Within r2SCAN on HSE06 geometries, a nearest-neighbor F_{O}–V_{Si} pair in α-quartz SiO2 (P3_221, No. 154) (charge 0, spin 1/2, about C1 symmetry, nucleus: O with 2 Si at 1.61 to 1.62 Å, 2.52 Å from the atom with the most spin) is found to have a C_Q(¹⁷O) of -4.75 MHz and a Voronoi atomic spin population ρ of 0.065 electrons.

Within r2SCAN on HSE06 geometries, a Cu_{Hf} center in monoclinic HfO2 (charge 0, spin 1/2, about C1 symmetry, nucleus: O with 3 Hf at 2.06 to 2.16 Å and 1 O at 2.35 Å, 2.35 Å from the atom with the most spin) (remark: a lower, rearranged state exists) is found to have a C_Q(¹⁷O) of -2.82 MHz and a Voronoi atomic spin population ρ of 0.204 electrons.